Calculated properties

rev-vdW-DF2 gives the reaction Cu(acac)2* → Cu(acac)* + acac* on Al-terminated θ-CuAl2(001) precovered with 10.9 O per nm² (1.83 nm² cell, acac: acetylacetonate) (remark: this method missed its lab check on clean surfaces' barriers; the layer has a lower arrangement that the search missed; the surface itself rearranges; counts from the reactant's rearranged layer; the top may be too high, as its layer is in a higher form than the reactant's; only an estimate, as no saddle converged; it binds differently on the clean surface; the clean surface's cell may differ in width; the clean surface's value is doubtful; further bonds break past the saddle) a change in transition-state energy from the clean surface, with both energies relative to the gas of 0.14 eV.
optB88-vdW//rev-vdW-DF2 gives the reaction Ru(C6H6)(chd)* → Ru(chd)* + C6H6* on Ru(0001) precovered with 7.5 O per nm² (1.59 nm² cell, chd: 1,3-cyclohexadiene) (remark: the same calculation in rev-vdW-DF2 missed its lab check on clean surfaces' barriers; the clean surface's value is doubtful; DFT didn't follow the whole path; the saddle is mainly another motion than the bond's breaking) a change in transition-state energy from the clean surface, with both energies relative to the gas of 0.31 eV.
rev-vdW-DF2 predicts that the reaction H2* + Cl* → HCl* + H* on Rh(111) precovered with 7.0 Cl per nm² (1.01 nm² cell) (remark: this method missed its lab check on clean surfaces' barriers; it binds differently on the clean surface; the clean surface's value is doubtful) has a change in transition-state energy from the clean surface, with both energies relative to the gas of 0.81 eV.
r²SCAN+rVV10//rev-vdW-DF2 predicts that the reaction Mo(CH2CHCH2)Cp(CO)2* → MoCp(CO)2* + CH2CHCH2* on Mo(110) precovered with 4.6 H per nm² (1.75 nm² cell) (remark: the same calculation in rev-vdW-DF2 missed its lab check on clean surfaces' barriers; only an estimate, as no saddle converged; the clean surface's value is doubtful) has a change in transition-state energy from the clean surface, with both energies relative to the gas of 0.01 eV.
r²SCAN+rVV10//rev-vdW-DF2 gives H-H bond scission in adsorbed H2 to give 2 H* on Ir(111) precovered by 7.8 F nm⁻² (1.03 nm² cell) (remark: the same calculation in rev-vdW-DF2 missed its lab check on clean surfaces' barriers; it binds differently on the clean surface; the clean surface's value is doubtful) a change in transition-state energy from the clean surface, with both energies relative to the gas of -0.84 eV.
r²SCAN+rVV10//rev-vdW-DF2 predicts that the reaction AlH3(N(CH3)3)* → AlH3* + N(CH3)3* on Al/Ni-terminated NiAl(110) precovered with 3.2 CH2CHCH2 per nm² (0.94 nm² cell) (remark: the same calculation in rev-vdW-DF2 missed its lab check on clean surfaces' barriers; only an estimate, as no saddle converged; the clean surface's value is doubtful) has a change in transition-state energy from the clean surface, with both energies relative to the gas of 0.14 eV.